Q: What does r2SCAN + spin-orbit coupling + Boltzmann transport with a constant mean free path give for trigonal barium disilicide (r2SCAN-relaxed structure) (remark: not checked against measurements)?
A: The transverse orbital magnetoresistance Δρ/ρ (averaged over three axes, with field times mean free path at 100 T nm) is 1.3 %, the transverse orbital magnetoresistance Δρ/ρ (averaged over three axes, with field times mean free path at 1000 T nm) is 46 %, the longitudinal orbital magnetoresistance Δρ/ρ (averaged over three axes, with field times mean free path at 100 T nm) is 0.82 % and the longitudinal orbital magnetoresistance Δρ/ρ (averaged over three axes, with field times mean free path at 1000 T nm) is 25 %.

Task: estimate the LAK + Boltzmann transport with a constant mean free path result for HfTe3 (hafnium tritelluride) (P2_1/m, monoclinic) (r2SCAN-relaxed structure, b < a < c) (remark: not checked against measurements; without dispersion, so weakly bound layers or chains may lie too far apart).
Answer: transverse orbital magnetoresistance Δρ/ρ (averaged over three axes, with field times mean free path at 100 T nm) 1.7 %, transverse orbital magnetoresistance Δρ/ρ (averaged over three axes, with field times mean free path at 1000 T nm) 42 %, longitudinal orbital magnetoresistance Δρ/ρ (averaged over three axes, with field times mean free path at 100 T nm) 0.83 % and longitudinal orbital magnetoresistance Δρ/ρ (averaged over three axes, with field times mean free path at 1000 T nm) 14 %

Task: estimate the HSE06 + Boltzmann transport with a constant mean free path result for AgBi6S9 (C2/m, monoclinic) (r2SCAN-relaxed structure, b < a < c) (remark: not checked against measurements; without dispersion, so weakly bound layers or chains may lie too far apart).
Answer: transverse orbital magnetoresistance Δρ/ρ (averaged over three axes, with field times mean free path at 100 T nm) 3.5 %, transverse orbital magnetoresistance Δρ/ρ (averaged over three axes, with field times mean free path at 1000 T nm) 100 %, longitudinal orbital magnetoresistance Δρ/ρ (averaged over three axes, with field times mean free path at 100 T nm) 3.8 % and longitudinal orbital magnetoresistance Δρ/ρ (averaged over three axes, with field times mean free path at 1000 T nm) 45 %

Q: What does r2SCAN + spin-orbit coupling + Boltzmann transport with a constant mean free path give for LaPd2Ga3 (P6/mmm, hexagonal) (r2SCAN-relaxed structure) (remark: not checked against measurements)?
A: The transverse orbital magnetoresistance Δρ/ρ (averaged over three axes, with field times mean free path at 100 T nm) is 3.3 %, the transverse orbital magnetoresistance Δρ/ρ (averaged over three axes, with field times mean free path at 1000 T nm) is 61 %, the longitudinal orbital magnetoresistance Δρ/ρ (averaged over three axes, with field times mean free path at 100 T nm) is 1.3 % and the longitudinal orbital magnetoresistance Δρ/ρ (averaged over three axes, with field times mean free path at 1000 T nm) is 18 %.

Q: What does HSE06 + Boltzmann transport with a constant mean free path give for Ru2B3 (P6_3/mmc, hexagonal) (r2SCAN-relaxed structure) (remark: not checked against measurements)?
A: The transverse orbital magnetoresistance Δρ/ρ (averaged over three axes, with field times mean free path at 100 T nm) is 0.29 %, the transverse orbital magnetoresistance Δρ/ρ (averaged over three axes, with field times mean free path at 1000 T nm) is 14 %, the longitudinal orbital magnetoresistance Δρ/ρ (averaged over three axes, with field times mean free path at 100 T nm) is 0.020 % and the longitudinal orbital magnetoresistance Δρ/ρ (averaged over three axes, with field times mean free path at 1000 T nm) is 0.84 %.

Q: What does PBEsol + Boltzmann transport with a constant mean free path give for Hf5Ir3 (P6_3/mcm, hexagonal) (r2SCAN-relaxed structure) (remark: not checked against measurements)?
A: The transverse orbital magnetoresistance Δρ/ρ (averaged over three axes, with field times mean free path at 100 T nm) is 5.6 %, the transverse orbital magnetoresistance Δρ/ρ (averaged over three axes, with field times mean free path at 1000 T nm) is 100 %, the longitudinal orbital magnetoresistance Δρ/ρ (averaged over three axes, with field times mean free path at 100 T nm) is 2.9 % and the longitudinal orbital magnetoresistance Δρ/ρ (averaged over three axes, with field times mean free path at 1000 T nm) is 35 %.

Task: estimate the r2SCAN + spin-orbit coupling + Boltzmann transport with a constant mean free path result for La3HfSb5 (P6_3/mcm, hexagonal) (r2SCAN-relaxed structure) (remark: not checked against measurements; without dispersion, so weakly bound layers or chains may lie too far apart).
Answer: transverse orbital magnetoresistance Δρ/ρ (averaged over three axes, with field times mean free path at 100 T nm) 0.71 %, transverse orbital magnetoresistance Δρ/ρ (averaged over three axes, with field times mean free path at 1000 T nm) 17 %, longitudinal orbital magnetoresistance Δρ/ρ (averaged over three axes, with field times mean free path at 100 T nm) 0.32 % and longitudinal orbital magnetoresistance Δρ/ρ (averaged over three axes, with field times mean free path at 1000 T nm) 5.3 %

Q: What does HSE06 + Boltzmann transport with a constant mean free path give for B1 lanthanum bismuthide (r2SCAN-relaxed structure) (remark: not checked against measurements; without dispersion, so weakly bound layers or chains may lie too far apart; its Fermi surface is small, so slight doping could change this greatly)?
A: The transverse orbital magnetoresistance Δρ/ρ (averaged over three axes, with field times mean free path at 100 T nm) is 4.7 %, the transverse orbital magnetoresistance Δρ/ρ (averaged over three axes, with field times mean free path at 1000 T nm) is 190 %, the longitudinal orbital magnetoresistance Δρ/ρ (averaged over three axes, with field times mean free path at 100 T nm) is 0.44 % and the longitudinal orbital magnetoresistance Δρ/ρ (averaged over three axes, with field times mean free path at 1000 T nm) is 2.8 %.

Q: What does r2SCAN + Boltzmann transport with a constant mean free path give for CaIrSi3 (I4mm, tetragonal) (r2SCAN-relaxed structure) (remark: not checked against measurements)?
A: The transverse orbital magnetoresistance Δρ/ρ (averaged over three axes, with field times mean free path at 100 T nm) is 1.3 %, the transverse orbital magnetoresistance Δρ/ρ (averaged over three axes, with field times mean free path at 1000 T nm) is 35 %, the longitudinal orbital magnetoresistance Δρ/ρ (averaged over three axes, with field times mean free path at 100 T nm) is 0.46 % and the longitudinal orbital magnetoresistance Δρ/ρ (averaged over three axes, with field times mean free path at 1000 T nm) is 13 %.

Q: What does r2SCAN + spin-orbit coupling + Boltzmann transport with a constant mean free path give for Cr3Si-type Mo3Pt (r2SCAN-relaxed structure) (remark: not checked against measurements; the lattice has imaginary phonons at 295 K in one or more functionals)?
A: The transverse orbital magnetoresistance Δρ/ρ (averaged over three axes, with field times mean free path at 100 T nm) is 3.6 %, the transverse orbital magnetoresistance Δρ/ρ (averaged over three axes, with field times mean free path at 1000 T nm) is 71 %, the longitudinal orbital magnetoresistance Δρ/ρ (averaged over three axes, with field times mean free path at 100 T nm) is 1.3 % and the longitudinal orbital magnetoresistance Δρ/ρ (averaged over three axes, with field times mean free path at 1000 T nm) is 21 %.

Task: estimate the r2SCAN + Boltzmann transport with a constant mean free path result for Ta5Sb4 (I4/m, tetragonal) (r2SCAN-relaxed structure) (remark: not checked against measurements).
Answer: transverse orbital magnetoresistance Δρ/ρ (averaged over three axes, with field times mean free path at 100 T nm) 3.1 %, transverse orbital magnetoresistance Δρ/ρ (averaged over three axes, with field times mean free path at 1000 T nm) 84 %, longitudinal orbital magnetoresistance Δρ/ρ (averaged over three axes, with field times mean free path at 100 T nm) 2.4 % and longitudinal orbital magnetoresistance Δρ/ρ (averaged over three axes, with field times mean free path at 1000 T nm) 55 %

Q: What does PBEsol + Boltzmann transport with a constant mean free path give for Y2MgGe2 (P4/mbm, tetragonal) (r2SCAN-relaxed structure) (remark: not checked against measurements)?
A: The transverse orbital magnetoresistance Δρ/ρ (averaged over three axes, with field times mean free path at 100 T nm) is 2.2 %, the transverse orbital magnetoresistance Δρ/ρ (averaged over three axes, with field times mean free path at 1000 T nm) is 59 %, the longitudinal orbital magnetoresistance Δρ/ρ (averaged over three axes, with field times mean free path at 100 T nm) is 1.1 % and the longitudinal orbital magnetoresistance Δρ/ρ (averaged over three axes, with field times mean free path at 1000 T nm) is 18 %.